First-principles data

## amorphous Ga-Zn-O with Ga:Zn = 5:1, Ga atom (neighbours O at 1.84, 1.86, 1.89, 1.96 and 2.06 Å; nearest metal Ga at 2.84 Å; 2.56 Å from the defect) at an O vacancy (charge +2; the missing O was bonded to 3 Ga; nearest metals Ga at 2.3 Å, Ga at 2.3 Å, Ga at 2.6 Å, Ga at 2.8 Å and Ga at 3.5 Å)
HSE06 on r²SCAN geometries results
remark: such values missed their lab check; a learned potential made the glass
⁷¹Ga quadrupole coupling constant (C_Q): 22.4 MHz
ηQ: 0.81